DFT results

formula	system	theory	remark	result
amorphous ternary oxide containing gallium and zinc in a mole ratio of 1 to 2	Zn atom (bonded to 5 O; 3.93 Å from the defect) at an O vacancy (charge 0; the missing O was bonded to 1 Ga and 2 Zn; nearest metals Ga at 1.5 Å, Zn at 1.5 Å, Zn at 1.9 Å, Ga at 3.0 Å and Zn at 3.3 Å)	LAK on r²SCAN geometries	such values missed their lab check; a learned potential made the glass	quadrupole coupling C_Q of ⁶⁷Zn 28.6 MHz
a-In–Ga–Zn–O with cation ratio In:Ga:Zn = 1:1:4	Zn atom (bonded to 4 O; 3.47 Å from the defect) (the higher in coupling of 2 such) at an O vacancy (charge 0; the missing O was bonded to 2 Ga and 2 Zn; nearest metals Ga at 1.5 Å, Ga at 1.6 Å, Zn at 2.5 Å, Zn at 2.8 Å and Zn at 3.3 Å)	LAK on r²SCAN geometries	such values missed their lab check; a learned potential made the glass; includes a lasting rearrangement of the glass	quadrupole coupling C_Q of ⁶⁷Zn 12.5 MHz
amorphous Ga-Zn oxide (Ga:Zn = 1:1)	Zn atom (bonded to 3 O at 1.86 to 1.93 Å), defect-free, quenched sample 5	r2SCAN	such values missed their lab check; a learned potential made the glass	quadrupole coupling C_Q of ⁶⁷Zn 52.4 MHz; field-gradient asymmetry η 0.41
melt-quenched amorphous InGaZnO$_4$ (quench rate 3 K/ps)	Zn atom (neighbours O at 1.97, 1.99 and 2.02 Å; H at 1.66 Å; nearest metal Zn at 3.02 Å; 1.66 Å from the defect) at an O vacancy holding one H (charge -1; as H on metal; the missing O was bonded to 2 In and 2 Zn; nearest metals In at 1.7 Å, Zn at 1.9 Å, In at 2.1 Å, Zn at 2.4 Å and Ga at 3.4 Å)	LAK on r²SCAN geometries	such values missed their lab check; a learned potential made the glass; it may ionize in a larger cell; metals trap two of the electrons, and in HSE06 such forms are almost never as stable as charge +1	quadrupole coupling C_Q of ⁶⁷Zn 14.6 MHz; field-gradient asymmetry η 0.24
amorphous In-Zn oxide (In:Zn = 1:5)	Zn atom (bonded to 4 O; 2.58 Å from the defect) at interstitial H (charge +1; as a hydroxyl; nearest metals Zn at 2.4 Å, Zn at 2.4 Å, Zn at 2.5 Å, Zn at 2.6 Å and Zn at 2.7 Å)	r2SCAN	such values missed their lab check; a learned potential made the glass; includes a lasting rearrangement of the glass	quadrupole coupling C_Q of ⁶⁷Zn 19.1 MHz; field-gradient asymmetry η 0.18
amorphous ternary oxide containing gallium and zinc in a mole ratio of 1 to 5	Zn atom (bonded to 4 O at 1.95 to 2.04 Å), defect-free, quenched sample 5	HSE06 on r²SCAN geometries	such values missed their lab check; a learned potential made the glass	quadrupole coupling C_Q of ⁶⁷Zn -17.4 MHz
a-In–Ga–Zn–O with cation ratio In:Ga:Zn = 1:1:2	Zn atom (bonded to 4 O; 2.41 Å from the defect) at interstitial H (charge -1; as a hydroxyl; nearest metals Zn at 2.4 Å, Zn at 2.5 Å, Zn at 2.6 Å, Zn at 2.7 Å and In at 2.8 Å)	LAK on r²SCAN geometries	such values missed their lab check; a learned potential made the glass; it may ionize in a larger cell; metals trap two of the electrons, and in HSE06 such forms are almost never as stable as charge +1	quadrupole coupling C_Q of ⁶⁷Zn -31.1 MHz
a-In–Ga–Zn–O with cation ratio In:Ga:Zn = 2:1:2	Zn atom (bonded to 4 O at 1.93 to 2.29 Å), defect-free, quenched sample 7	HSE06 on r²SCAN geometries	such values missed their lab check; a learned potential made the glass	quadrupole coupling C_Q of ⁶⁷Zn 35.4 MHz
amorphous In-Ga-Zn oxide (In:Ga:Zn = 2:1:3)	Zn atom (bonded to 4 O at 1.99 to 2.05 Å), defect-free, quenched sample 5	r2SCAN	such values missed their lab check; a learned potential made the glass	quadrupole coupling C_Q of ⁶⁷Zn 17.0 MHz; field-gradient asymmetry η 0.67
amorphous ternary oxide containing indium and zinc in a mole ratio of 2 to 1	Zn atom (bonded to 5 O at 1.91 to 2.36 Å), defect-free, quenched sample 8	HSE06 on r²SCAN geometries	such values missed their lab check; a learned potential made the glass	quadrupole coupling C_Q of ⁶⁷Zn -23.7 MHz
amorphous ternary oxide containing indium and zinc in a mole ratio of 1 to 3	Zn atom (bonded to 4 O at 1.94 to 2.07 Å) (the lower in coupling of 2 such), defect-free, quenched sample 5	r2SCAN	such values missed their lab check; a learned potential made the glass	quadrupole coupling C_Q of ⁶⁷Zn -15.5 MHz; field-gradient asymmetry η 0.63
amorphous In-Ga-Zn oxide (In:Ga:Zn = 10:1:1)	Zn atom (bonded to 4 O; to 5 O without the defect; 2.51 Å from the defect) at interstitial H (charge -1; as H on metal; nearest metals In at 1.9 Å, In at 2.0 Å, Zn at 2.5 Å, In at 3.0 Å and In at 3.6 Å)	HSE06 on r²SCAN geometries	such values missed their lab check; a learned potential made the glass; usually not the lowest form at this charge	quadrupole coupling C_Q of ⁶⁷Zn -23.8 MHz
a-In–Ga–Zn–O with cation ratio In:Ga:Zn = 2:3:1	Zn atom (bonded to 4 O and 1 H; to 5 O without the defect; 1.85 Å from the defect) at interstitial H (charge -1; as H on metal; nearest metals In at 1.8 Å, Zn at 1.9 Å, Ga at 2.3 Å, In at 2.6 Å and In at 3.5 Å)	LAK on r²SCAN geometries	such values missed their lab check; a learned potential made the glass; usually not the lowest form at this charge; includes a lasting rearrangement of the glass	quadrupole coupling C_Q of ⁶⁷Zn -18.8 MHz
a-In–Ga–Zn–O with cation ratio In:Ga:Zn = 1:3:6	Zn atom (bonded to 4 O and 1 H; to 4 O without the defect; 1.84 Å from the defect) at interstitial H (charge -1; as H on metal; nearest metals Zn at 1.6 Å, Zn at 1.8 Å, Zn at 2.6 Å, Ga at 2.9 Å and Ga at 3.4 Å)	LAK on r²SCAN geometries	such values missed their lab check; a learned potential made the glass; usually not the lowest form at this charge; includes a lasting rearrangement of the glass	quadrupole coupling C_Q of ⁶⁷Zn 31.9 MHz
amorphous In-Ga-Zn oxide (In:Ga:Zn = 5:1:6)	Zn atom (bonded to 4 O at 1.92 to 2.10 Å), defect-free, quenched sample 5	HSE06 on r²SCAN geometries	such values missed their lab check; a learned potential made the glass	quadrupole coupling C_Q of ⁶⁷Zn -25.8 MHz
amorphous ternary oxide containing indium and zinc in a mole ratio of 1 to 2	Zn atom (bonded to 3 O; to 4 O without the defect; 2.50 Å from the defect) at an O vacancy with one H 4.2 Å away (charge -1; as H on metal; the missing O was bonded to 2 In and 2 Zn; the metals nearest to the vacant site are In at 1.6 Å, Zn at 2.0 Å, Zn at 2.5 Å, In at 3.1 Å and Zn at 3.3 Å)	r2SCAN	such values missed their lab check; a learned potential made the glass; it may ionize in a larger cell; metals trap two of the electrons, and in HSE06 such forms are almost never as stable as charge +1	quadrupole coupling C_Q of ⁶⁷Zn 40.4 MHz; field-gradient asymmetry η 0.28
amorphous ternary oxide containing gallium and zinc in a mole ratio of 2 to 1	Zn atom (bonded to 4 O at 1.93 to 2.02 Å), defect-free, quenched sample 3	HSE06 on r²SCAN geometries	such values missed their lab check; a learned potential made the glass	quadrupole coupling C_Q of ⁶⁷Zn 23.8 MHz
amorphous ternary oxide containing gallium and zinc in a mole ratio of 5 to 1	Zn atom (bonded to 4 O; 3.66 Å from the defect) at an O vacancy holding one H (charge -1; as H on metal; the missing O was bonded to 3 Ga and 1 Zn; nearest metals Ga at 1.6 Å, Ga at 1.7 Å, Ga at 2.3 Å, Zn at 2.6 Å and Ga at 3.4 Å)	LAK on r²SCAN geometries	such values missed their lab check; a learned potential made the glass; metals trap two of the electrons	quadrupole coupling C_Q of ⁶⁷Zn -17.6 MHz
amorphous In-Zn oxide (In:Zn = 1:1)	Zn atom (bonded to 4 O; 3.55 Å from the defect) at an O vacancy holding one H (charge -1; as H on metal; the missing O was bonded to 1 In and 3 Zn; nearest metals Zn at 2.2 Å, Zn at 2.2 Å, Zn at 2.2 Å, In at 2.3 Å and Zn at 2.7 Å)	LAK on r²SCAN geometries	such values missed their lab check; a learned potential made the glass; it may ionize in a larger cell; metals trap two of the electrons, and in HSE06 such forms are almost never as stable as charge +1	quadrupole coupling C_Q of ⁶⁷Zn -31.9 MHz
a-In–Ga–Zn–O with cation ratio In:Ga:Zn = 2:1:1	Zn atom (bonded to 6 O; 3.61 Å from the defect) at an O vacancy (charge 0; the missing O was bonded to 1 In and 2 Ga; nearest metals Ga at 1.1 Å, Ga at 1.7 Å, In at 2.6 Å, In at 3.0 Å and Zn at 3.3 Å)	r2SCAN	such values missed their lab check; a learned potential made the glass	quadrupole coupling C_Q of ⁶⁷Zn 11.1 MHz; field-gradient asymmetry η 0.74
amorphous In-Ga-Zn oxide (In:Ga:Zn = 1:3:2)	Zn atom (bonded to 4 O; 2.52 Å from the defect) at an O vacancy holding two H (charge +2; as one H on metal and a hydroxyl; the missing O was bonded to 2 Ga and 2 Zn; nearest metals Zn at 1.5 Å, Ga at 1.9 Å, Zn at 2.2 Å, Ga at 2.3 Å and Ga at 3.3 Å)	HSE06 on r²SCAN geometries	such values missed their lab check; a learned potential made the glass	quadrupole coupling C_Q of ⁶⁷Zn 15.3 MHz